Simulation summary

Formula, Space group, Case, Functional, Remark, Result
Nb₅Ge₃, #140, "under biaxial strain of +1% in the (100) plane, other dimensions fixed", r²SCAN, -, mean density of states in a window of roughly ±0.4 eV centred on EF 0.424 states/eV per atom; strain energy Es 4.749 meV/atom; mean in-plane stress (negative in compression) 4.399 GPa
CoNiCl6, R3m, -, r2SCAN+rVV10, "doubtful: the average over energy may be far from the value at the Fermi level itself, and can even change the other way", mean density of states in a window of roughly ±0.4 eV centred on EF 0.498 states/eV per atom
FeNaH₃, #194, parallel magnetic moments, HSE, -, mean density of states in a window of roughly ±0.4 eV centred on EF 0.221 states/eV per atom; spin polarization around the Fermi energy -42.90 %
Nb₂WTaSi₄Sb₄, #107, -, GGA-PBEsol, -, mean density of states in a window of roughly ±0.4 eV centred on EF 0.298 states/eV per atom; Voigt–Reuss–Hill shear modulus 101.6 GPa; modulus of elasticity (Hill average) 249.2 GPa; C11 317.5 GPa; C12 45.08 GPa; C13 90.95 GPa
ordered NbSn₁.₅Ge₀.₅, #43, "ε_[001] = +2.4%, uniaxial", r²SCAN, -, mean density of states in a window of roughly ±0.4 eV centred on EF 0.493 states/eV per atom; strain energy Es 4.616 meV/atom; tension-positive uniaxial stress 2.425 GPa
Ta4ReTe10, Cm, -2% biaxial strain in the (001) plane, r2SCAN+rVV10, -, mean density of states in a window of roughly ±0.4 eV centred on EF 0.462 states/eV per atom; strain energy Es 6.396 meV/atom; mean in-plane stress (negative in compression) -1.869 GPa
Sn₆Au₃La₂, #107, using the La₂Cu₃Sn₆ cell parameters, r²SCAN, -, mean density of states in a window of roughly ±0.4 eV centred on EF 0.361 states/eV per atom
Ga₆Co₅Fe, #71, -, SOGGA, -, mean density of states in a window of roughly ±0.4 eV centred on EF 0.530 states/eV per atom